r²SCAN predicts that ordered K0.5Rb1.5TeBr4I2 (Pm, monoclinic) has an electron effective mass of 0.51 electron masses.